Computed values

GGA-PBEsol gives Mn_i^× in Mn4FeGe3 in P-31m, No. 162 (vs. pure elements, 32 atoms/cell) (remark: doubtful) a formation energy of 0.3 eV.